Relaxed structures from a DFT study of these cases:
- an N vacancy with added H and F near the interface of Al2O3 on GaN(0001)
- an N vacancy near the interface of Al2O3 on GaN(0001)

They can include metastable forms and reference structures, such as a clean host or a free molecule. Learned potentials proposed many of the starting structures, and made any amorphous part.

A periodic cell (Al52FGa75H5N74O79, charge -1), relaxed in HSE06:
286
Lattice="11.4785 0 0 -0.4415 11.47 0 -0.3313 -0.3754 23.6772" pbc="T T T"
N 7.849 5.492 0.041
N 0.791 10.082 0.044
N 8.73 2.45 0.117
N 2.522 4.002 0.055
N 10.944 4.778 0.112
N 6.527 0.163 0.235
N 0.327 1.68 0.188
N 4.739 6.262 0.171
N 6.952 8.551 0.153
N 3.895 9.357 0.18
N 1.674 7.057 0.253
N 10.031 7.829 0.302
N 9.143 10.888 0.279
Ga 5.147 1.477 0.667
Ga 2.15 2.193 0.684
Ga 7.343 3.734 0.673
Ga 4.301 4.464 0.741
Ga 2.539 10.619 0.743
Ga 10.467 3.003 0.763
Ga 1.217 5.233 0.785
Ga 9.566 5.996 0.796
Ga 6.545 6.746 0.772
Ga 3.47 7.568 0.817
Ga 0.332 8.35 0.834
Ga 5.654 9.819 0.828
Ga 10.957 11.328 0.795
Ga 8.287 0.723 0.851
Ga 8.672 9.082 0.884
N 5.172 1.435 2.659
N 2.101 2.191 2.656
N 10.486 2.96 2.71
N 7.38 3.723 2.671
N 4.295 4.486 2.704
N 1.214 5.251 2.73
N 9.594 6.008 2.745
N 6.513 6.78 2.733
N 2.53 10.608 2.709
N 10.942 11.36 2.736
N 8.273 0.681 2.776
N 3.423 7.553 2.751
N 0.34 8.32 2.766
N 8.708 9.082 2.806
N 5.631 9.843 2.766
Ga 3.418 0.925 3.335
Ga 0.342 1.686 3.345
Ga 5.624 3.21 3.329
Ga 2.539 3.964 3.345
Ga 6.491 0.175 3.367
Ga 8.709 2.477 3.362
Ga 10.922 4.739 3.37
Ga 7.823 5.492 3.361
Ga 4.745 6.267 3.364
Ga 1.659 7.032 3.387
Ga 10.045 7.794 3.389
Ga 6.943 8.558 3.41
Ga 3.853 9.34 3.382
Ga 0.784 10.097 3.406
Ga 9.166 10.873 3.395
N 6.497 0.167 5.315
N 3.408 0.916 5.291
N 0.331 1.674 5.298
N 8.713 2.459 5.314
N 5.624 3.219 5.288
N 2.533 3.961 5.295
N 10.908 4.731 5.314
N 7.822 5.508 5.312
N 4.734 6.286 5.319
N 1.644 7.02 5.327
N 10.05 7.794 5.337
N 3.846 9.327 5.334
N 0.77 10.081 5.349
N 9.17 10.864 5.339
N 6.953 8.573 5.351
Ga 8.275 0.667 5.949
Ga 5.166 1.443 5.94
Ga 4.297 4.495 5.933
Ga 1.2 5.229 5.947
Ga 2.087 2.183 5.957
Ga 10.487 2.942 5.957
Ga 7.384 3.729 5.956
Ga 9.587 6.013 5.96
Ga 6.505 6.784 5.966
Ga 3.391 7.541 5.991
Ga 0.336 8.288 6.005
Ga 8.735 9.075 5.979
Ga 5.614 9.851 5.961
Ga 2.531 10.61 5.977
Ga 10.935 11.367 5.986
N -0.088 -0.12 7.936
N 8.285 0.653 7.893
N 5.153 1.456 7.882
N 2.077 2.169 7.909
N 10.486 2.912 7.905
N 7.387 3.735 7.906
N 4.295 4.521 7.875
N 1.17 5.179 7.872
N 9.575 6.015 7.906
N 6.511 6.808 7.911
N 8.757 9.073 7.929
N 5.61 9.865 7.903
N 2.522 10.608 7.922
N 3.353 7.54 7.95
N 0.343 8.267 7.958
Ga 6.499 0.205 8.51
Ga 8.711 2.439 8.532
Ga 5.603 3.242 8.522
Ga 2.545 3.955 8.512
Ga 10.864 4.711 8.532
Ga 4.731 6.314 8.537
Ga 6.967 8.61 8.52
Ga 3.405 0.916 8.57
Ga 0.328 1.651 8.61
Ga 7.819 5.524 8.574
Ga 10.062 7.77 8.603
Ga 3.838 9.331 8.553
Ga 0.777 10.053 8.598
Ga 9.182 10.865 8.577
Ga 1.592 6.916 8.696
N 6.507 0.31 10.435
N 2.57 3.977 10.448
N 3.384 0.942 10.521
N 8.717 2.461 10.461
N 5.588 3.291 10.452
N 10.808 4.709 10.473
N 7.802 5.546 10.544
N 4.774 6.402 10.461
N 7 8.698 10.452
N 3.896 9.44 10.485
N 9.215 10.885 10.526
N 0.324 1.635 10.609
N 10.099 7.753 10.568
N 0.792 10.041 10.553
Ga 1.186 5.301 10.857
Ga 5.668 10.012 11.007
Ga 5.141 1.529 11.122
Ga 10.452 2.934 11.125
Ga 7.365 3.722 11.064
Ga 4.319 4.623 11.124
Ga 6.533 6.905 11.107
Ga 8.782 9.114 11.125
Ga 8.281 0.692 11.161
Ga 2.098 2.244 11.156
Ga 2.531 10.63 11.203
Ga 9.555 5.997 11.28
Ga 3.63 7.726 11.322
Ga 0.353 8.301 11.324
Ga -0.517 11.285 11.294
H 2.028 8.023 11.647
F 2.92 5.916 12.222
H 8.33 0.617 12.7
O 0.738 5.028 12.689
O 5.426 10.288 12.825
O 7.325 3.273 12.867
O 6.684 7.496 12.857
O 4.866 1.735 12.963
O 1.862 2.518 13
O 4.946 4.739 12.954
O 9.07 8.987 12.962
O 10.373 2.945 13.077
O 4.217 7.721 13.075
O -0.245 10.707 13.1
O 2.551 10.852 13.076
O 9.074 6.111 13.159
O 0.131 7.841 13.183
Al 0.477 3.591 13.734
Al 8.219 7.646 13.717
Al 5.478 8.757 13.738
Al 5.621 3.222 13.755
Al 4.028 6.097 13.789
Al 0.807 6.346 13.848
Al 8.728 2.889 13.901
Al 4.172 11.227 13.885
Al 10.568 9.216 14.102
Al 1.147 11.063 14.331
Al 2.798 2.377 14.516
O 2.396 6.169 14.604
O 8.689 1.332 14.794
O -0.241 5.26 14.881
O 6.895 8.572 14.944
O 4.407 9.631 14.941
O 4.128 3.472 14.97
Al 9.411 5.727 14.952
O 5.595 0.585 15.092
O 9.571 7.626 15.127
O 0.474 0.724 15.246
O 3.122 0.724 15.159
O 6.685 2.996 15.243
O 8.959 4.044 15.171
O 0.682 9.533 15.216
O 1.333 3.12 15.299
O 9.421 10.256 15.261
Al 10.189 0.509 15.405
O 4.748 6.485 15.436
Al 7.089 1.218 15.661
O 7.511 5.972 15.718
Al 7.941 9.624 16.001
Al 6.316 7.212 16.118
Al 7.462 4.246 16.292
Al 2.795 6.578 16.278
Al 4.565 0.922 16.537
Al 0.66 2.05 16.648
Al 4.162 9.309 16.608
O 7.254 11.1 16.596
Al 4.345 4.015 16.665
Al 0.045 5.254 16.657
O 0.95 6.764 16.727
O 2.765 8.292 16.716
O 10.363 1.59 16.804
Al 0.995 8.749 16.802
O 9.852 5.853 16.973
Al 9.554 7.612 17.062
O 7.974 8.337 17.185
O 6.218 1.506 17.28
O 3.842 2.413 17.292
O 5.921 4.519 17.378
O 3.17 5.205 17.384
O 5.351 8.141 17.356
O 10.769 8.834 17.432
O 0.203 3.718 17.517
O 4.036 10.838 17.502
O 8.531 3.859 17.768
Al 9.518 2.464 18.039
Al 7.152 0.36 18.116
O 1.553 1.418 18.109
O 1.54 9.761 18.429
Al 9.082 5.365 18.72
O 8.528 1.166 18.764
Al 3.312 2.328 18.974
O 9.664 7.169 19.038
Al 1.585 -0.063 19.12
Al 5.061 7.702 19.051
Al 10.337 9.364 19.065
Al 5.881 4.636 19.194
O -0.595 11.07 19.235
Al 2.907 5.346 19.317
O 5.945 10.77 19.285
Al 0.339 3.502 19.37
O 2.169 3.679 19.412
O 4.633 6.024 19.373
O 1.621 6.646 19.438
O 8.745 10.129 19.417
Al 4.12 10.654 19.388
O 10.582 2.232 19.456
O 10.699 4.952 19.514
O 3.744 8.823 19.46
O 3.397 0.591 19.597
Al 1.924 8.449 19.649
Al 9.907 0.523 19.692
O 4.827 3.26 19.691
O 7.53 5.185 19.715
Al 7.165 9.641 19.847
Al -0.233 6.68 19.859
O 6.489 8.076 19.945
O 0.081 8.515 20.099
O 1.581 -0.312 21.112
O 0.533 3.616 21.312
O 3.037 5.166 21.291
O 3.975 10.624 21.337
O 9.349 0.645 21.418
O 6.734 2.084 21.357
O 3.405 2.275 21.549
O 5.793 4.779 21.535
O 2.025 8.628 21.472
Al 5.238 2.938 21.552
O 8.953 3.85 21.59
Al 7.591 5.126 21.648
O 10.777 6.329 21.591
O 7.258 9.738 21.625
Al 3.146 0.448 21.667
O 8.013 6.915 21.736
O 4.825 7.638 21.75
Al 2.242 3.652 21.822
O 10.035 9.265 21.787
Al 0.471 9.583 21.771
Al 8.343 2.134 21.913
Al 10.602 4.517 21.895
Al 6.623 8.063 21.89
Al 4.466 5.897 21.989
Al 3.652 8.996 21.996
Al 8.768 10.478 22.132
Al 9.614 7.533 22.157
H -0.032 1.284 22.847
H 6.23 -0.247 22.893
H 1.34 6.714 22.913
N 3.08 0.503 23.647
N 5.252 2.859 23.651

A periodic cell (Al52FGa75H5N74O79, charge -2, net moment 1 μB), relaxed in HSE06:
286
Lattice="11.4785 0 0 -0.4415 11.47 0 -0.3313 -0.3754 23.6772" pbc="T T T"
N 2.528 3.99 0.05
N 7.853 5.477 0.036
N 8.737 2.447 0.12
N 10.951 4.77 0.109
N 6.963 8.548 0.091
N 0.813 10.074 0.052
N 6.537 0.158 0.208
N 0.333 1.672 0.177
N 4.745 6.259 0.155
N 1.68 7.049 0.246
N 3.909 9.348 0.163
N 9.133 10.872 0.189
N 10.037 7.813 0.301
Ga 5.161 1.468 0.665
Ga 2.158 2.179 0.677
Ga 7.349 3.724 0.675
Ga 4.307 4.46 0.731
Ga 6.557 6.753 0.741
Ga 2.554 10.611 0.741
Ga 8.306 0.703 0.816
Ga 10.476 2.997 0.761
Ga 1.224 5.225 0.78
Ga 9.571 5.987 0.792
Ga 3.477 7.562 0.804
Ga 0.335 8.342 0.828
Ga 8.673 9.084 0.842
Ga 5.676 9.808 0.795
Ga 10.94 11.314 0.753
N 2.106 2.189 2.65
N 8.283 0.678 2.75
N 5.179 1.434 2.653
N 10.494 2.961 2.708
N 7.384 3.721 2.669
N 4.3 4.483 2.692
N 1.219 5.251 2.723
N 9.599 6.004 2.741
N 6.524 6.783 2.706
N 3.431 7.555 2.738
N 5.644 9.844 2.736
N 2.536 10.611 2.7
N 10.94 11.358 2.706
N 0.345 8.318 2.758
N 8.713 9.084 2.775
Ga 3.423 0.926 3.332
Ga 0.344 1.68 3.337
Ga 5.628 3.211 3.328
Ga 2.542 3.965 3.344
Ga 4.758 6.266 3.345
Ga 6.503 0.174 3.35
Ga 8.715 2.473 3.354
Ga 10.93 4.74 3.373
Ga 7.827 5.494 3.354
Ga 1.666 7.033 3.381
Ga 10.047 7.795 3.376
Ga 6.952 8.559 3.391
Ga 3.866 9.347 3.361
Ga 0.784 10.1 3.389
Ga 9.171 10.87 3.382
N 6.505 0.177 5.299
N 3.408 0.927 5.286
N 0.332 1.678 5.293
N 8.717 2.466 5.308
N 5.624 3.225 5.285
N 2.531 3.973 5.294
N 10.916 4.74 5.316
N 7.826 5.512 5.304
N 4.749 6.284 5.293
N 1.655 7.032 5.316
N 10.051 7.799 5.325
N 6.957 8.578 5.332
N 3.857 9.351 5.304
N 0.77 10.088 5.332
N 9.173 10.869 5.326
Ga 8.281 0.674 5.945
Ga 5.168 1.447 5.935
Ga 4.295 4.505 5.933
Ga 5.623 9.86 5.949
Ga 2.087 2.196 5.96
Ga 10.491 2.952 5.96
Ga 7.386 3.736 5.956
Ga 1.204 5.251 5.963
Ga 9.589 6.02 5.964
Ga 6.511 6.79 5.962
Ga 3.417 7.558 5.95
Ga 0.339 8.294 6.003
Ga 8.737 9.08 5.974
Ga 2.53 10.616 5.966
Ga 10.938 11.37 5.986
N -0.089 -0.114 7.935
N 8.288 0.669 7.889
N 5.148 1.464 7.875
N 2.071 2.193 7.91
N 10.486 2.932 7.909
N 7.38 3.746 7.908
N 4.284 4.535 7.875
N 1.17 5.227 7.889
N 9.569 6.022 7.907
N 6.521 6.818 7.906
N 3.417 7.579 7.876
N 0.338 8.272 7.947
N 8.753 9.085 7.919
N 5.625 9.886 7.887
N 2.514 10.619 7.908
Ga 6.5 0.22 8.508
Ga 8.709 2.454 8.534
Ga 5.59 3.252 8.518
Ga 2.521 3.991 8.533
Ga 4.737 6.333 8.531
Ga 6.967 8.622 8.524
Ga 3.85 9.355 8.534
Ga 3.393 0.925 8.564
Ga 0.322 1.659 8.608
Ga 10.871 4.737 8.552
Ga 7.817 5.536 8.589
Ga 10.054 7.778 8.611
Ga 0.773 10.043 8.612
Ga 9.18 10.871 8.579
Ga 1.677 6.984 8.707
N 6.499 0.328 10.433
N 5.557 3.291 10.448
N 3.355 0.945 10.515
N 8.693 2.469 10.464
N 2.505 4.025 10.465
N 10.765 4.714 10.495
N 4.775 6.404 10.456
N 6.977 8.711 10.459
N 3.906 9.477 10.46
N 9.202 10.893 10.529
N 0.305 1.628 10.604
N 7.769 5.549 10.568
N 10.006 7.76 10.566
N 0.773 9.968 10.562
Ga 1.104 5.401 10.948
Ga 5.655 10.028 11.001
Ga 5.113 1.527 11.114
Ga 2.074 2.262 11.133
Ga 10.433 2.932 11.122
Ga 7.334 3.725 11.066
Ga 4.283 4.633 11.104
Ga 6.509 6.924 11.129
Ga 8.76 9.125 11.14
Ga 8.271 0.7 11.164
Ga 3.568 7.735 11.245
Ga 2.5 10.606 11.193
Ga 9.514 6.014 11.302
Ga 0.367 8.084 11.303
Ga -0.508 11.249 11.276
H 2.058 8.075 11.771
F 2.868 5.882 12.225
H 8.304 0.62 12.703
O 0.689 4.964 12.771
O 5.431 10.291 12.83
O 7.298 3.288 12.877
O 4.902 4.731 12.94
O 6.687 7.542 12.887
O 4.856 1.724 12.964
O 1.847 2.457 12.996
O 4.222 7.692 13.034
O 9.043 9.042 13
O 10.344 2.916 13.09
O -0.243 10.767 13.11
O 2.551 10.859 13.07
O 9.045 6.163 13.228
O 0.022 7.859 13.292
Al 5.592 3.225 13.748
Al 0.471 3.498 13.719
Al 3.917 6.083 13.73
Al 5.456 8.75 13.72
Al 8.211 7.697 13.76
Al 8.705 2.917 13.91
Al 0.695 6.336 13.872
Al 4.169 11.225 13.868
Al 10.584 9.305 14.072
Al 1.162 11.096 14.338
Al 2.79 2.363 14.509
O 2.305 6.197 14.592
O 8.681 1.363 14.799
O 4.386 9.606 14.929
O 4.099 3.468 14.956
O -0.341 5.334 14.956
Al 9.336 5.771 15.04
O 5.579 0.568 15.095
O 6.846 8.517 15.057
O 3.106 0.718 15.168
O 0.472 0.754 15.248
O 8.882 4.078 15.187
O 0.686 9.581 15.236
O 6.636 2.983 15.258
O 1.327 3.131 15.291
O 9.347 7.668 15.302
O 9.433 10.277 15.273
Al 10.184 0.535 15.398
O 4.622 6.366 15.403
Al 7.077 1.207 15.653
O 7.43 5.964 15.868
Al 6.112 7.082 16.028
Al 7.967 9.604 16.032
Al 7.412 4.21 16.336
Al 2.725 6.548 16.267
Al 4.568 0.907 16.544
O 7.267 11.116 16.534
Al 4.309 4.018 16.647
Al 4.149 9.286 16.597
Al 0.669 2.071 16.652
Al -0.013 5.282 16.698
O 2.753 8.269 16.704
O 10.373 1.609 16.803
O 0.922 6.77 16.777
Al 0.985 8.729 16.781
O 9.788 5.866 17.042
Al 9.467 7.636 17.245
O 6.221 1.466 17.301
O 3.861 2.409 17.281
O 5.324 8.056 17.319
O 5.873 4.486 17.401
O 3.126 5.188 17.381
O 0.214 3.735 17.524
O 10.777 8.804 17.454
O 4.039 10.81 17.496
O 8.037 8.689 17.558
O 8.506 3.815 17.783
Al 9.498 2.43 18.044
Al 7.176 0.301 18.091
O 1.617 1.45 18.098
O 1.516 9.75 18.426
O 8.549 1.102 18.752
Al 9.06 5.31 18.756
Al 3.327 2.315 18.961
Al 5.042 7.639 19.031
Al 10.531 9.517 19.031
Al 1.687 -0.038 19.104
O 9.598 7.106 19.097
O -0.056 -0.264 19.195
Al 5.86 4.599 19.214
O 6.058 10.558 19.151
Al 2.878 5.33 19.316
Al 0.34 3.497 19.373
O 2.174 3.66 19.427
O 4.597 5.974 19.373
O 1.607 6.633 19.448
O 3.752 8.795 19.429
Al 7.403 9.335 19.421
Al 4.223 10.605 19.381
O 10.564 2.251 19.456
O 10.699 4.937 19.533
O 3.46 0.563 19.575
Al 1.933 8.433 19.644
O 8.941 10.151 19.552
Al 9.939 0.533 19.715
O 4.83 3.215 19.705
O 7.514 5.117 19.73
O 6.53 7.902 19.847
Al -0.255 6.679 19.864
O 0.095 8.513 20.086
O 1.189 11.129 21.108
O 0.536 3.591 21.315
O 3.027 5.153 21.297
O 4.028 10.604 21.315
O 9.376 0.657 21.427
O 6.745 2.066 21.363
O 7.324 9.627 21.41
O 5.785 4.757 21.534
O 2.05 8.613 21.464
O 3.41 2.248 21.552
Al 5.245 2.915 21.562
O 8.964 3.834 21.593
O 10.803 6.319 21.6
Al 3.182 0.423 21.666
Al 7.592 5.096 21.656
O 8.038 6.869 21.725
O 4.841 7.623 21.697
Al 2.247 3.63 21.817
Al 6.655 8.048 21.779
O 10.1 9.233 21.828
Al 0.499 9.565 21.794
Al 8.358 2.118 21.918
Al 10.611 4.507 21.891
Al 4.466 5.887 21.972
Al 3.682 8.979 21.983
Al 8.755 10.419 21.998
Al 9.626 7.518 22.155
H -0.034 1.29 22.836
H 6.233 -0.245 22.865
H 1.343 6.7 22.906
N 3.099 0.49 23.641
N 5.258 2.85 23.647

A periodic cell (Al52FGa75H5N74O79, charge -3), relaxed in HSE06:
286
Lattice="11.4785 0 0 -0.4415 11.47 0 -0.3313 -0.3754 23.6772" pbc="T T T"
N 2.528 3.978 0.028
N 7.857 5.476 0.043
N 0.814 10.067 0.042
N 8.742 2.45 0.126
N 10.946 4.774 0.136
N 6.966 8.542 0.086
N 6.543 0.158 0.197
N 0.335 1.672 0.171
N 4.751 6.252 0.158
N 1.685 7.043 0.237
N 3.916 9.344 0.162
N 9.133 10.868 0.166
N 10.035 7.808 0.299
Ga 5.163 1.462 0.659
Ga 2.164 2.175 0.664
Ga 7.353 3.724 0.679
Ga 4.301 4.451 0.718
Ga 6.562 6.754 0.737
Ga 2.555 10.605 0.73
Ga 10.938 11.312 0.732
Ga 8.315 0.701 0.802
Ga 10.48 2.996 0.768
Ga 1.234 5.216 0.77
Ga 9.57 5.991 0.805
Ga 3.482 7.558 0.794
Ga 0.337 8.337 0.816
Ga 8.676 9.086 0.83
Ga 5.687 9.808 0.78
N 5.191 1.442 2.645
N 2.116 2.199 2.641
N 8.298 0.689 2.738
N 10.506 2.971 2.714
N 7.397 3.731 2.672
N 4.308 4.484 2.68
N 1.233 5.256 2.716
N 9.613 6.013 2.749
N 6.543 6.789 2.7
N 3.444 7.56 2.727
N 0.358 8.325 2.745
N 5.665 9.855 2.72
N 2.545 10.623 2.686
N 10.95 11.37 2.69
N 8.73 9.094 2.765
Ga 6.519 0.186 3.336
Ga 3.434 0.939 3.321
Ga 0.358 1.69 3.332
Ga 5.639 3.22 3.322
Ga 2.553 3.974 3.342
Ga 4.776 6.267 3.322
Ga 3.882 9.362 3.328
Ga 8.728 2.482 3.354
Ga 10.947 4.752 3.378
Ga 7.844 5.503 3.36
Ga 1.677 7.039 3.37
Ga 10.062 7.806 3.373
Ga 6.97 8.568 3.379
Ga 0.794 10.11 3.371
Ga 9.184 10.881 3.369
N 6.528 0.204 5.28
N 3.426 0.959 5.273
N 0.351 1.705 5.288
N 8.739 2.487 5.307
N 5.645 3.247 5.28
N 2.549 3.995 5.293
N 10.941 4.763 5.323
N 7.858 5.531 5.308
N 4.784 6.287 5.261
N 1.679 7.047 5.303
N 10.08 7.816 5.319
N 6.987 8.594 5.319
N 3.883 9.384 5.258
N 0.787 10.113 5.311
N 9.192 10.889 5.311
Ga 8.302 0.694 5.938
Ga 5.19 1.469 5.926
Ga 4.314 4.523 5.931
Ga 3.463 7.582 5.884
Ga 5.649 9.883 5.914
Ga 2.552 10.641 5.932
Ga -0.082 -0.073 5.972
Ga 2.104 2.222 5.966
Ga 10.511 2.977 5.968
Ga 7.407 3.758 5.957
Ga 1.229 5.273 5.978
Ga 9.619 6.045 5.979
Ga 6.534 6.806 5.951
Ga 0.37 8.32 5.994
Ga 8.771 9.099 5.968
N 3.513 7.623 7.77
N 5.668 9.918 7.841
N -0.075 -0.066 7.912
N 8.312 0.696 7.878
N 5.177 1.495 7.864
N 2.09 2.233 7.922
N 10.503 2.972 7.92
N 7.404 3.779 7.907
N 4.301 4.556 7.875
N 1.202 5.263 7.917
N 9.61 6.06 7.927
N 6.556 6.839 7.889
N 0.396 8.316 7.931
N 8.81 9.109 7.907
N 2.545 10.659 7.862
Ga 6.525 0.235 8.492
Ga 3.418 0.952 8.546
Ga 8.722 2.478 8.537
Ga 5.614 3.281 8.519
Ga 4.767 6.361 8.518
Ga 7.012 8.653 8.479
Ga 3.891 9.394 8.472
Ga 0.337 1.695 8.617
Ga 2.55 4.025 8.565
Ga 10.896 4.772 8.582
Ga 7.848 5.572 8.594
Ga 10.133 7.818 8.643
Ga 0.802 10.105 8.589
Ga 9.206 10.9 8.576
Ga 1.79 7.051 8.65
N 6.495 0.297 10.409
N 4.717 6.438 10.45
N 7.028 8.747 10.388
N 3.886 9.457 10.402
N 3.398 0.967 10.486
N 8.661 2.469 10.466
N 5.574 3.319 10.45
N 2.554 3.997 10.536
N 10.725 4.699 10.541
N 0.784 10.183 10.507
N 9.209 10.928 10.524
N 0.302 1.699 10.617
N 7.774 5.604 10.566
N 10.154 7.816 10.597
Ga 3.011 7.685 10.764
Ga 5.634 9.975 10.97
Ga 5.152 1.528 11.08
Ga 10.377 2.924 11.147
Ga 7.343 3.771 11.073
Ga 4.323 4.67 11.125
Ga 1.071 5.108 11.062
Ga 6.462 6.997 11.068
Ga 8.818 9.135 11.126
Ga 8.244 0.686 11.16
Ga 2.107 2.209 11.167
H 0.927 6.637 11.221
Ga 2.538 10.634 11.164
Ga -0.075 -0.146 11.281
Ga 9.523 6.108 11.315
Ga 0.591 8.359 11.467
F 3.069 6.474 12.488
H 8.252 0.61 12.699
O 6.669 7.724 12.755
O 5.344 10.253 12.783
O 4.898 1.634 12.924
O 7.261 3.316 12.875
O 0.837 4.845 12.907
O 1.824 2.326 13.035
O 4.743 4.629 12.995
O 9.088 9.069 12.983
O 2.534 10.893 13.038
O 10.303 2.914 13.115
O -0.221 10.729 13.098
O 8.974 6.239 13.217
O 0.035 7.837 13.38
Al 4.594 -0.204 13.837
Al 5.55 3.129 13.773
Al 0.46 3.361 13.75
Al 8.14 7.807 13.756
Al 5.548 8.845 13.836
Al 0.693 6.299 13.923
Al 8.637 2.941 13.955
Al 3.872 5.904 13.986
Al 10.584 9.291 14.098
O 4.846 7.325 14.327
Al 1.164 11.08 14.336
Al 2.738 2.279 14.572
O 8.68 1.364 14.793
O 2.237 6.121 14.753
O 4.304 9.714 14.9
O 4.119 3.239 14.985
O -0.423 5.403 14.995
Al 9.254 5.827 15.003
O 6.968 8.712 14.96
O 5.578 0.593 15.083
O 3.074 0.645 15.194
O 0.451 0.777 15.214
O 6.687 2.964 15.241
O 8.869 4.12 15.205
O 1.309 3.114 15.331
O 9.305 7.683 15.339
O 0.694 9.588 15.272
O 9.468 10.284 15.29
Al 10.17 0.538 15.399
Al 7.077 1.2 15.669
O 7.259 5.948 15.741
O 4.399 5.634 15.798
Al 5.755 6.847 15.795
Al 7.992 9.639 16.05
Al 7.381 4.224 16.35
Al 4.552 0.889 16.541
Al 2.58 6.376 16.467
Al 4.075 9.235 16.531
O 7.311 11.162 16.556
Al 0.638 2.053 16.683
Al 4.281 4.036 16.661
Al -0.154 5.263 16.737
O 2.71 8.157 16.708
O 10.355 1.574 16.828
Al 0.962 8.716 16.812
O 0.817 6.718 16.935
O 9.653 5.88 17.076
O 5.254 7.943 17.169
O 6.19 1.446 17.309
O 3.836 2.386 17.307
Al 9.428 7.66 17.258
O 0.144 3.708 17.55
O 5.898 4.367 17.474
O 10.753 8.816 17.474
O 4.019 10.756 17.471
O 2.94 5.028 17.604
O 8.042 8.763 17.609
O 8.501 3.805 17.798
Al 7.168 0.312 18.106
O 1.587 1.42 18.101
Al 9.492 2.426 18.061
O 1.53 9.72 18.428
O 8.537 1.104 18.786
Al 9.027 5.315 18.778
Al 5.048 7.588 18.922
Al 3.319 2.288 18.977
Al 1.67 -0.068 19.101
O 9.597 7.137 19.133
Al 10.484 9.477 19.071
O 6.045 10.549 19.133
O -0.074 -0.302 19.203
Al 5.85 4.562 19.241
Al 4.21 10.563 19.341
Al 0.303 3.486 19.412
Al 2.861 5.273 19.412
O 4.597 5.949 19.385
O 3.767 8.746 19.393
Al 7.388 9.327 19.385
O 10.553 2.231 19.483
O 10.681 4.943 19.526
O 1.608 6.605 19.534
O 3.447 0.531 19.57
O 2.135 3.561 19.59
O 8.921 10.149 19.639
Al 9.933 0.522 19.731
Al 1.95 8.402 19.65
O 4.801 3.195 19.75
O 7.504 5.108 19.757
O 6.501 7.896 19.801
Al -0.251 6.672 19.874
O 0.106 8.508 20.102
O 1.181 11.115 21.108
O 3.032 5.129 21.328
O 4.029 10.576 21.295
O 9.374 0.656 21.443
O 6.743 2.052 21.378
O 0.481 3.582 21.361
O 7.28 9.621 21.416
O 2.063 8.607 21.467
O 3.42 2.205 21.587
Al 5.237 2.89 21.583
O 8.954 3.832 21.609
O 5.784 4.736 21.553
O 10.789 6.309 21.611
Al 3.187 0.393 21.653
Al 7.583 5.09 21.666
O 8.021 6.865 21.72
O 4.843 7.607 21.712
Al 2.227 3.584 21.766
Al 6.637 8.038 21.755
O 10.093 9.214 21.831
Al 0.5 9.547 21.782
Al 8.358 2.112 21.924
Al 10.588 4.511 21.931
Al 4.473 5.875 21.976
Al 3.694 8.964 21.982
Al 8.738 10.4 21.957
Al 9.612 7.509 22.151
H -0.04 1.302 22.831
H 6.242 -0.245 22.854
H 1.35 6.692 22.896
N 3.103 0.475 23.639
N 5.264 2.844 23.655
